Relaxed structures from a DFT study of Ir on Ga's site in GaP (F-43m)

They can include metastable forms and reference structures, such as a clean host or a free molecule. Learned potentials proposed many of the starting structures, and made any amorphous part.

A periodic cell (Ga127IrP128, charge -1, net moment 3 μB), relaxed in DD-r2SCAN (10.7% exact exchange):
256
Lattice="-10.888 10.888 10.888 10.888 -10.888 10.888 10.888 10.888 -10.888" pbc="T T T"
Ga 10.909 8.184 -8.184
Ga 8.183 10.909 -8.184
P 6.808 6.808 -6.808
P 12.25 6.804 -6.803
P 9.529 9.529 -6.816
P 6.803 12.25 -6.803
Ga 8.173 8.174 -5.454
Ga 5.447 5.448 -5.448
Ga 10.892 5.445 -5.445
Ga 5.445 10.892 -5.445
P 6.806 4.085 -4.085
P 12.249 4.081 -4.081
P 4.084 6.807 -4.085
P 9.527 6.807 -4.086
P 6.806 9.528 -4.086
P 4.081 12.25 -4.081
Ga 5.441 2.725 -2.725
Ga 10.888 2.721 -2.721
Ga 16.342 2.714 -2.714
Ga 2.724 5.442 -2.725
Ga 8.167 5.447 -2.725
Ga 13.612 5.442 -2.72
Ga 5.446 8.168 -2.725
Ga 10.889 8.167 -2.726
Ga 2.72 10.889 -2.721
Ga 8.166 10.89 -2.726
Ga 5.441 13.613 -2.72
Ga 2.714 16.342 -2.714
P 6.801 1.361 -1.361
P 12.25 1.36 -1.36
P 17.703 1.359 -1.358
P 4.084 4.085 -1.362
P 9.526 4.083 -1.361
P 14.973 4.081 -1.36
P 1.361 6.801 -1.361
P 6.806 6.807 -1.361
P 12.249 6.805 -1.361
P 4.083 9.527 -1.361
P 9.527 9.528 -1.362
P 6.804 12.249 -1.361
P 1.36 12.251 -1.36
P 4.081 14.974 -1.36
P 1.358 17.704 -1.358
P 1.329 1.33 -1.33
Ir 0 0 0
Ga 5.432 0 0
Ga 10.888 0 0
Ga 16.344 0 0
Ga 2.704 2.704 -0.021
Ga 8.162 2.721 -0.002
Ga 13.613 2.721 0.002
Ga 0 5.432 0
Ga 5.443 5.443 -0.004
Ga 10.888 5.444 0
Ga 2.721 8.162 -0.002
Ga 8.167 8.167 -0.001
Ga 0 10.888 0
Ga 5.444 10.888 0
Ga 2.721 13.614 0.002
Ga 0 16.344 0
P 1.329 -1.33 1.33
P -1.33 1.33 1.33
P 6.801 -1.361 1.361
P 12.25 -1.36 1.36
P 17.703 -1.359 1.359
P 4.072 1.359 1.359
P 9.525 1.36 1.36
P 14.974 1.361 1.361
P 1.358 4.072 1.359
P 6.802 4.081 1.36
P 12.249 4.083 1.361
P -1.361 6.801 1.361
P 4.081 6.802 1.36
P 9.526 6.805 1.362
P 1.36 9.526 1.36
P 6.805 9.527 1.362
P 4.083 12.25 1.361
P -1.361 12.251 1.36
P 1.361 14.975 1.361
P -1.359 17.704 1.359
Ga 5.441 -2.725 2.725
Ga 10.888 -2.721 2.721
Ga 16.342 -2.714 2.714
Ga 2.704 -0.021 2.705
Ga 8.162 -0.002 2.721
Ga 13.613 0.002 2.721
Ga -0.021 2.704 2.704
Ga 5.434 2.714 2.714
Ga 10.887 2.721 2.721
Ga 16.334 2.725 2.725
Ga -2.725 5.442 2.725
Ga 2.714 5.434 2.714
Ga 8.163 5.442 2.721
Ga 13.608 5.447 2.725
Ga -0.002 8.162 2.721
Ga 5.441 8.163 2.721
Ga 10.886 8.167 2.726
Ga -2.721 10.889 2.721
Ga 2.72 10.887 2.721
Ga 8.166 10.886 2.726
Ga 0.001 13.614 2.721
Ga 5.446 13.608 2.725
Ga -2.715 16.342 2.714
Ga 2.724 16.335 2.725
P 6.806 -4.085 4.085
P 12.249 -4.081 4.081
P 4.084 -1.362 4.085
P 9.526 -1.361 4.083
P 14.973 -1.36 4.081
P 1.358 1.359 4.073
P 6.802 1.36 4.081
P 12.249 1.361 4.083
P -1.363 4.085 4.085
P 4.08 4.08 4.08
P 9.526 4.081 4.081
P 14.969 4.085 4.085
P -4.085 6.807 4.085
P 1.36 6.802 4.081
P 6.803 6.803 4.081
P 12.248 6.807 4.086
P -1.362 9.527 4.083
P 4.081 9.526 4.081
P 9.527 9.527 4.087
P -4.082 12.25 4.081
P 1.361 12.25 4.083
P 6.806 12.248 4.086
P -1.361 14.974 4.081
P 4.084 14.969 4.085
Ga 5.447 -5.448 5.448
Ga 10.892 -5.445 5.445
Ga 2.724 -2.725 5.442
Ga 8.167 -2.725 5.447
Ga 13.612 -2.72 5.442
Ga 0 0 5.432
Ga 5.443 -0.004 5.443
Ga 10.888 0 5.444
Ga -2.725 2.725 5.442
Ga 2.714 2.714 5.434
Ga 8.163 2.72 5.442
Ga 13.608 2.725 5.447
Ga -5.448 5.448 5.448
Ga -0.005 5.443 5.443
Ga 5.44 5.44 5.44
Ga 10.883 5.445 5.445
Ga -2.725 8.168 5.447
Ga 2.72 8.163 5.442
Ga 8.163 8.163 5.447
Ga -5.445 10.892 5.445
Ga 0 10.888 5.444
Ga 5.445 10.884 5.445
Ga -2.721 13.613 5.442
Ga 2.724 13.608 5.447
P 6.808 -6.808 6.808
P 12.25 -6.803 6.804
P 4.084 -4.085 6.807
P 9.527 -4.086 6.807
P 1.361 -1.361 6.801
P 6.806 -1.362 6.807
P 12.249 -1.361 6.805
P -1.361 1.361 6.801
P 4.081 1.36 6.802
P 9.526 1.362 6.805
P -4.085 4.085 6.807
P 1.36 4.081 6.802
P 6.803 4.081 6.803
P 12.248 4.086 6.807
P -6.808 6.808 6.808
P -1.362 6.807 6.807
P 4.081 6.803 6.803
P 9.525 6.804 6.804
P -4.086 9.528 6.807
P 1.361 9.527 6.805
P 6.803 9.526 6.804
P -1.362 12.249 6.805
P 4.085 12.248 6.807
P -6.804 12.25 6.804
Ga 10.909 -8.184 8.184
Ga 8.173 -5.454 8.174
Ga 5.446 -2.725 8.168
Ga 10.889 -2.726 8.167
Ga 2.721 -0.002 8.162
Ga 8.167 -0.001 8.167
Ga -0.002 2.721 8.162
Ga 5.441 2.72 8.163
Ga 10.886 2.726 8.167
Ga -2.725 5.447 8.168
Ga 2.72 5.442 8.163
Ga 8.163 5.447 8.163
Ga -5.454 8.174 8.174
Ga -0.001 8.167 8.167
Ga 5.446 8.163 8.163
Ga 10.867 8.184 8.184
Ga -8.184 10.909 8.184
Ga -2.726 10.89 8.167
Ga 2.725 10.886 8.167
Ga 8.183 10.867 8.184
P 9.529 -6.816 9.53
P 6.806 -4.086 9.528
P 4.083 -1.361 9.527
P 9.527 -1.362 9.528
P 1.36 1.36 9.526
P 6.804 1.362 9.527
P -1.362 4.083 9.527
P 4.081 4.081 9.527
P 9.527 4.087 9.527
P -4.086 6.807 9.528
P 1.361 6.805 9.527
P 6.803 6.804 9.526
P -6.816 9.529 9.53
P -1.363 9.528 9.528
P 4.086 9.527 9.527
P 9.558 9.558 9.558
Ga 8.183 -8.184 10.909
Ga 5.445 -5.445 10.892
Ga 2.72 -2.721 10.889
Ga 8.166 -2.726 10.89
Ga 0 0 10.888
Ga 5.444 0 10.888
Ga -2.721 2.721 10.889
Ga 2.72 2.721 10.887
Ga 8.166 2.726 10.886
Ga -5.445 5.445 10.892
Ga 0 5.444 10.888
Ga 5.445 5.445 10.884
Ga -8.184 8.184 10.909
Ga -2.726 8.167 10.89
Ga 2.725 8.167 10.886
Ga 8.183 8.184 10.867
P 4.081 -4.081 12.25
P 6.804 -1.361 12.249
P 4.083 1.361 12.25
P -4.082 4.081 12.25
P 1.361 4.083 12.25
P 6.806 4.086 12.248
P -1.362 6.805 12.249
P 4.085 6.807 12.248
P 6.803 -6.803 12.25
P 1.36 -1.36 12.251
P -1.361 1.36 12.251
P -6.804 6.803 12.25
Ga 5.441 -2.72 13.613
Ga 2.721 0.002 13.614
Ga 0.001 2.721 13.614
Ga 5.446 2.725 13.609
Ga -2.721 5.442 13.613
Ga 2.724 5.447 13.609
P 4.081 -1.36 14.974
P 1.361 1.361 14.975
P -1.361 4.081 14.974
P 4.084 4.085 14.969
Ga 2.714 -2.714 16.342
Ga 0 0 16.344
Ga -2.715 2.714 16.342
Ga 2.724 2.725 16.335
P 1.358 -1.359 17.704
P -1.359 1.359 17.704

A periodic cell (Ga127IrP128, charge +1, net moment 1 μB), relaxed in r2SCAN:
256
Lattice="-10.9039 10.9039 10.9039 10.9039 -10.9039 10.9039 10.9039 10.9039 -10.9039" pbc="T T T"
P 9.54 9.54 -6.819
Ga 10.898 5.461 -5.463
Ga 8.173 8.174 -5.452
Ga 5.449 5.45 -5.449
P 6.818 4.091 -4.09
P 12.265 4.098 -4.097
P 4.09 6.819 -4.09
P 9.542 6.818 -4.092
P 6.817 9.543 -4.092
P 4.097 12.266 -4.097
Ga 5.461 2.73 -2.723
Ga 10.903 2.732 -2.73
Ga 16.347 2.732 -2.73
Ga 2.729 5.462 -2.723
Ga 8.18 5.454 -2.726
Ga 13.627 5.457 -2.73
Ga 5.453 8.181 -2.726
Ga 10.904 8.18 -2.726
Ga 2.731 10.903 -2.73
Ga 8.179 10.905 -2.726
Ga 5.457 13.627 -2.73
Ga 2.731 16.348 -2.73
P 6.822 1.365 -1.363
P 12.264 1.367 -1.365
P 17.707 1.36 -1.361
P 4.114 4.115 -1.37
P 9.543 4.093 -1.363
P 14.989 4.091 -1.364
P 1.365 6.822 -1.363
P 6.824 6.825 -1.365
P 12.267 6.817 -1.363
P 4.092 9.544 -1.363
P 9.543 9.544 -1.364
P 1.366 12.265 -1.365
P 6.816 12.267 -1.363
P 4.091 14.99 -1.364
P 1.359 17.708 -1.361
P 1.375 1.376 -1.274
Ga 5.465 0.004 0.002
Ga 10.903 0 0
Ga 8.183 2.73 0.001
Ga 13.625 2.729 0
Ga 2.775 2.776 0.02
Ga 0.004 5.466 0.002
Ga 5.469 5.47 0.007
Ga 10.904 5.455 0.001
Ga 2.729 8.184 0.001
Ga 8.184 8.184 0.003
Ga -0.001 10.904 0
Ga 5.455 10.905 0.001
Ga 2.728 13.625 0
P 1.286 -1.287 1.288
P -1.287 1.287 1.288
P 6.82 -1.363 1.362
P 12.264 -1.366 1.365
P 4.105 1.374 1.36
P 9.543 1.366 1.365
P 14.987 1.363 1.362
P 1.373 4.105 1.36
P 6.823 4.095 1.365
P 12.266 4.093 1.366
P -1.364 6.82 1.362
P 4.095 6.823 1.365
P 9.543 6.819 1.366
P 1.365 9.543 1.365
P 6.818 9.544 1.366
P -1.366 12.264 1.365
P 4.092 12.266 1.366
P 1.363 14.987 1.362
Ga 5.451 -2.721 2.721
Ga 10.902 -2.73 2.73
Ga 2.717 0.027 2.7
Ga 8.182 0 2.726
Ga 13.625 0 2.726
Ga 19.089 -0.027 2.7
Ga 0.026 2.718 2.7
Ga 5.465 2.736 2.733
Ga 10.905 2.73 2.73
Ga 16.356 2.721 2.721
Ga -2.721 5.452 2.721
Ga 2.735 5.466 2.733
Ga 8.184 5.457 2.731
Ga 13.631 5.452 2.728
Ga 0 8.183 2.726
Ga 5.457 8.184 2.731
Ga 10.906 8.179 2.729
Ga -2.731 10.902 2.73
Ga 2.73 10.905 2.73
Ga 8.179 10.906 2.729
Ga -0.001 13.625 2.726
Ga 5.452 13.632 2.728
Ga 2.72 16.356 2.721
Ga -0.027 19.09 2.7
P 6.81 -4.087 4.086
P 12.265 -4.095 4.097
P 4.071 -1.359 4.066
P 9.541 -1.364 4.09
P 14.988 -1.363 4.089
P 1.363 1.364 4.084
P 6.819 1.363 4.089
P 12.265 1.364 4.09
P 17.736 1.359 4.066
P -1.36 4.072 4.066
P 4.091 4.092 4.089
P 9.542 4.095 4.097
P 14.997 4.087 4.086
P -4.087 6.811 4.086
P 1.362 6.819 4.089
P 6.817 6.817 4.093
P 12.268 6.818 4.096
P -1.364 9.542 4.09
P 4.094 9.543 4.097
P 9.542 9.543 4.094
P -4.095 12.265 4.097
P 1.363 12.266 4.09
P 6.817 12.268 4.096
P -1.363 14.989 4.089
P 4.086 14.997 4.086
P 1.359 17.736 4.066
Ga 5.448 -5.449 5.449
Ga 2.72 -2.72 5.444
Ga 8.174 -2.723 5.449
Ga -0.001 0 5.45
Ga 5.443 0.005 5.441
Ga 16.364 -0.005 5.441
Ga -2.721 2.72 5.444
Ga 13.633 2.723 5.449
Ga -5.45 5.449 5.449
Ga 0.005 5.443 5.441
Ga -2.724 8.175 5.449
Ga 2.723 13.633 5.449
Ga 10.898 -5.457 5.461
Ga 13.627 -2.726 5.454
Ga 10.903 0 5.452
Ga 2.73 2.73 5.452
Ga 8.18 2.726 5.454
Ga 5.454 5.454 5.455
Ga 10.909 5.457 5.461
Ga 2.725 8.181 5.454
Ga 8.18 8.18 5.455
Ga -5.457 10.899 5.461
Ga -0.001 10.904 5.452
Ga 5.456 10.909 5.461
Ga -2.726 13.627 5.454
P 6.813 -6.813 6.817
P 12.272 -6.822 6.83
P 4.084 -4.085 6.807
P 9.539 -4.086 6.816
P 1.361 -1.362 6.811
P 6.806 -1.362 6.806
P 12.267 -1.361 6.815
P -1.362 1.362 6.811
P 4.086 1.361 6.812
P 9.54 1.361 6.815
P -4.085 4.085 6.807
P 1.361 4.086 6.812
P 6.813 4.085 6.814
P 12.268 4.086 6.816
P -6.814 6.813 6.817
P -1.363 6.806 6.807
P 4.085 6.813 6.814
P 9.534 6.822 6.83
P -4.086 9.539 6.816
P 1.361 9.541 6.815
P 6.822 9.535 6.83
P -6.823 12.273 6.83
P -1.362 12.267 6.815
P 4.085 12.269 6.816
Ga 10.895 -8.176 8.196
Ga 8.172 -5.444 8.174
Ga 5.446 -2.723 8.174
Ga 10.902 -2.721 8.178
Ga 2.724 -0.001 8.178
Ga 8.172 0.001 8.174
Ga -0.001 2.724 8.178
Ga 5.449 2.723 8.178
Ga 10.905 2.721 8.178
Ga -2.724 5.447 8.174
Ga 2.723 5.45 8.178
Ga 8.173 5.442 8.181
Ga -5.444 8.172 8.174
Ga 0 8.172 8.174
Ga 5.441 8.174 8.181
Ga 10.911 8.176 8.196
Ga -8.176 10.896 8.196
Ga -2.722 10.903 8.178
Ga 2.721 10.905 8.178
Ga 8.175 10.912 8.196
P 9.544 -6.804 9.543
P 6.812 -4.086 9.54
P 4.087 -1.363 9.541
P 9.537 -1.361 9.539
P 1.36 1.36 9.54
P 6.811 1.36 9.541
P -1.364 4.087 9.541
P 4.079 4.079 9.539
P 9.538 4.082 9.541
P -4.086 6.813 9.54
P 1.36 6.811 9.541
P 6.789 6.789 9.534
P -6.805 9.544 9.543
P -1.361 9.537 9.539
P 4.081 9.539 9.541
P 9.528 9.528 9.63
Ga 8.187 -8.188 10.875
Ga 5.459 -5.459 10.898
Ga 2.729 -2.729 10.904
Ga 8.174 -2.721 10.904
Ga -0.001 0 10.906
Ga 5.448 -0.001 10.905
Ga -2.73 2.729 10.904
Ga 2.719 2.72 10.907
Ga 8.174 2.72 10.905
Ga -0.002 5.449 10.905
Ga 5.434 5.434 10.911
Ga 10.899 5.438 10.906
Ga -5.46 5.459 10.898
Ga 8.127 8.128 10.924
Ga -8.188 8.188 10.875
Ga -2.722 8.175 10.904
Ga 2.72 8.174 10.905
Ga 5.437 10.9 10.906
P 6.833 -6.833 12.266
P 4.096 -4.096 12.268
P 1.365 -1.365 12.269
P 6.811 -1.362 12.269
P -1.366 1.365 12.269
P 4.085 1.36 12.269
P -4.097 4.096 12.268
P 1.359 4.085 12.269
P 6.808 4.081 12.269
P -6.834 6.833 12.266
P -1.363 6.811 12.269
P 4.08 6.809 12.269
P 9.529 6.799 12.264
P 6.798 9.53 12.264
Ga 5.451 -2.728 13.632
Ga 2.724 -0.002 13.633
Ga -0.003 2.725 13.633
Ga 5.446 2.72 13.635
Ga 2.719 5.447 13.635
Ga 8.168 5.438 13.637
Ga -2.728 5.452 13.632
Ga 5.438 8.168 13.637
P 4.085 -1.364 15
P 1.361 1.361 14.998
P -1.365 4.086 15
P 4.086 4.087 14.997
P 6.812 6.812 14.993
Ga 2.725 -2.726 16.365
Ga -0.001 0 16.36
Ga -2.726 2.726 16.365
Ga 2.723 2.724 16.359
P 1.356 -1.357 17.738
P -1.357 1.357 17.738
Ir 0 0 21.732

A periodic cell (Ga127IrP128), relaxed in r2SCAN:
256
Lattice="-10.9039 10.9039 10.9039 10.9039 -10.9039 10.9039 10.9039 10.9039 -10.9039" pbc="T T T"
P 9.539 9.539 -6.838
Ga 5.452 5.453 -5.451
Ga 8.18 8.181 -5.466
P 6.826 4.095 -4.094
P 12.265 4.101 -4.101
P 4.095 6.827 -4.094
P 9.545 6.822 -4.099
P 6.822 9.546 -4.099
P 4.101 12.266 -4.101
Ga 5.469 2.739 -2.726
Ga 10.905 2.735 -2.731
Ga 16.352 2.727 -2.722
Ga 2.738 5.47 -2.726
Ga 8.187 5.461 -2.73
Ga 13.628 5.459 -2.732
Ga 5.46 8.188 -2.73
Ga 10.907 8.183 -2.733
Ga 2.734 10.905 -2.731
Ga 8.183 10.908 -2.733
Ga 5.458 13.629 -2.732
Ga 2.726 16.353 -2.722
P 6.824 1.368 -1.363
P 12.264 1.369 -1.364
P 17.709 1.357 -1.358
P 9.546 4.097 -1.364
P 14.989 4.093 -1.364
P 4.158 4.159 -1.378
P 1.367 6.824 -1.363
P 6.844 6.845 -1.368
P 12.267 6.819 -1.365
P 4.096 9.546 -1.364
P 9.549 9.55 -1.367
P 1.368 12.265 -1.364
P 6.819 12.268 -1.365
P 4.092 14.99 -1.364
P 1.356 17.709 -1.358
P 1.443 1.443 -1.222
Ga 5.461 0.009 0.003
Ga 10.903 0 -0.001
Ga 8.184 2.733 0
Ga 13.626 2.731 0.002
Ga 2.83 2.83 0.005
Ga 0.008 5.462 0.003
Ga 5.496 5.496 0.005
Ga 10.906 5.459 0.003
Ga 2.732 8.185 0
Ga 8.196 8.196 0.004
Ga -0.001 10.904 -0.001
Ga 5.459 10.907 0.003
Ga 2.731 13.627 0.002
P 12.263 -1.366 1.364
P 4.11 1.387 1.358
P 9.543 1.366 1.364
P 14.988 1.364 1.361
P 1.386 4.111 1.358
P 6.828 4.101 1.366
P 12.266 4.096 1.368
P 4.1 6.829 1.366
P 9.547 6.824 1.37
P 1.366 9.544 1.364
P 6.823 9.548 1.37
P 4.096 12.267 1.368
P 1.363 14.988 1.361
Ga 5.445 -2.72 2.72
Ga 10.903 -2.731 2.731
Ga 2.692 0.016 2.656
Ga 8.181 -0.001 2.724
Ga 13.626 0.001 2.724
Ga 19.115 -0.016 2.656
Ga 0.015 2.693 2.656
Ga 5.468 2.734 2.731
Ga 10.904 2.731 2.731
Ga 16.361 2.72 2.72
Ga -2.721 5.446 2.72
Ga 2.734 5.468 2.731
Ga 8.186 5.459 2.733
Ga 13.63 5.457 2.736
Ga -0.002 8.182 2.724
Ga 5.458 8.187 2.733
Ga 10.907 8.182 2.74
Ga -2.732 10.903 2.731
Ga 2.731 10.905 2.731
Ga 8.182 10.907 2.74
Ga 0.001 13.626 2.724
Ga 5.456 13.631 2.736
Ga 2.719 16.362 2.72
Ga -0.016 19.115 2.656
P 4.061 -1.351 4.05
P 17.746 1.351 4.05
P -1.352 4.062 4.05
P 1.351 17.746 4.05
P 6.808 -4.086 4.086
P 12.263 -4.095 4.1
P 9.541 -1.364 4.09
P 14.986 -1.361 4.088
P 1.364 1.365 4.066
P 6.82 1.361 4.088
P 12.265 1.364 4.09
P 4.092 4.092 4.086
P 9.543 4.095 4.1
P 14.998 4.086 4.086
P -4.087 6.809 4.086
P 1.36 6.821 4.088
P 6.817 6.818 4.095
P 12.269 6.823 4.107
P -1.365 9.542 4.09
P 4.094 9.544 4.1
P 9.544 9.545 4.107
P -4.095 12.264 4.1
P 1.364 12.266 4.09
P 6.822 12.269 4.107
P -1.362 14.987 4.088
P 4.086 14.999 4.086
Ga 2.718 -2.719 5.429
Ga -0.001 0 5.427
Ga 5.435 0 5.43
Ga 16.372 0 5.43
Ga -2.719 2.719 5.429
Ga 2.723 2.723 5.438
Ga -0.001 5.435 5.43
Ga 0 16.373 5.43
Ga 5.451 -5.451 5.452
Ga 10.903 -5.459 5.468
Ga 8.174 -2.725 5.45
Ga 13.628 -2.722 5.453
Ga 10.903 0 5.453
Ga 8.179 2.722 5.453
Ga 13.633 2.725 5.45
Ga -5.452 5.451 5.452
Ga 5.45 5.451 5.453
Ga 10.904 5.459 5.468
Ga -2.726 8.174 5.45
Ga 2.721 8.18 5.453
Ga 8.177 8.177 5.463
Ga -5.459 10.903 5.468
Ga -0.001 10.904 5.453
Ga 5.458 10.905 5.468
Ga -2.722 13.628 5.453
Ga 2.725 13.634 5.45
P 6.813 -6.814 6.823
P 12.276 -6.82 6.836
P 4.081 -4.082 6.802
P 9.538 -4.086 6.818
P 1.36 -1.36 6.8
P 6.802 -1.362 6.803
P 12.266 -1.36 6.817
P -1.361 1.36 6.8
P 4.081 1.358 6.805
P 9.54 1.36 6.817
P -4.082 4.082 6.802
P 1.357 4.082 6.805
P 6.808 4.077 6.81
P 12.269 4.086 6.818
P -6.814 6.814 6.823
P -1.362 6.803 6.803
P 4.077 6.809 6.81
P 9.531 6.82 6.836
P -4.087 9.538 6.818
P 1.36 9.541 6.817
P 6.819 9.532 6.836
P -6.82 12.276 6.836
P -1.361 12.267 6.817
P 4.086 12.27 6.818
Ga 10.929 -8.184 8.23
Ga 8.177 -5.449 8.182
Ga 5.445 -2.725 8.172
Ga 10.902 -2.722 8.18
Ga 2.72 -0.004 8.171
Ga 8.168 -0.001 8.173
Ga -0.004 2.721 8.171
Ga 5.442 2.716 8.174
Ga 10.905 2.722 8.18
Ga -2.725 5.445 8.172
Ga 2.715 5.443 8.174
Ga 8.165 5.434 8.178
Ga -5.449 8.177 8.182
Ga -0.002 8.169 8.173
Ga 5.434 8.165 8.178
Ga 10.877 8.184 8.23
Ga -8.185 10.93 8.23
Ga -2.722 10.903 8.18
Ga 2.721 10.905 8.18
Ga 8.184 10.878 8.23
P 9.547 -6.805 9.546
P 6.811 -4.086 9.54
P 4.084 -1.364 9.539
P 9.534 -1.361 9.54
P 1.354 1.354 9.537
P 6.807 1.358 9.54
P -1.364 4.084 9.539
P 4.059 4.059 9.536
P 9.536 4.08 9.541
P 6.744 6.745 9.526
P -4.086 6.811 9.54
P 1.357 6.807 9.54
P -6.806 9.547 9.546
P -1.361 9.535 9.54
P 4.079 9.536 9.541
P 9.46 9.461 9.682
Ga 8.21 -8.21 10.886
Ga 5.464 -5.464 10.902
Ga 2.729 -2.729 10.906
Ga 8.172 -2.723 10.906
Ga -0.001 0 10.908
Ga 5.444 -0.003 10.907
Ga -2.73 2.729 10.906
Ga 2.707 2.708 10.908
Ga 8.17 2.719 10.904
Ga -0.003 5.445 10.907
Ga 5.407 5.408 10.909
Ga 10.894 5.442 10.907
Ga -5.465 5.464 10.902
Ga 8.073 8.074 10.909
Ga -8.211 8.21 10.885
Ga -2.724 8.173 10.906
Ga 2.719 8.171 10.904
Ga 5.442 10.895 10.907
P 9.656 -9.657 12.142
P -9.657 9.656 12.142
P 6.84 -6.841 12.26
P 4.096 -4.097 12.27
P 9.54 -4.084 12.265
P 1.364 -1.365 12.273
P 6.807 -1.363 12.272
P -1.365 1.365 12.273
P 4.08 1.356 12.274
P 9.537 1.36 12.268
P -4.097 4.097 12.27
P 1.355 4.08 12.274
P 6.803 4.075 12.27
P -6.841 6.841 12.26
P -1.364 6.808 12.272
P 4.075 6.803 12.27
P 9.517 6.793 12.262
P -4.085 9.54 12.265
P 6.793 9.517 12.262
Ga 5.447 -2.727 13.639
Ga 2.721 -0.003 13.644
Ga -0.004 2.722 13.644
Ga 5.444 2.717 13.637
Ga -2.727 5.447 13.639
Ga 2.717 5.445 13.637
Ga 8.169 5.436 13.635
Ga 5.435 8.17 13.635
P 4.081 -1.365 15.011
P 1.359 1.359 15.011
P -1.366 4.081 15.011
P 4.086 4.086 14.999
P 6.811 6.812 14.99
Ga 2.714 -2.714 16.391
Ga -0.001 0 16.387
Ga -2.715 2.714 16.391
Ga 2.726 2.727 16.366
P 1.35 -1.351 17.773
P -1.351 1.351 17.773
Ir 0 0 21.606
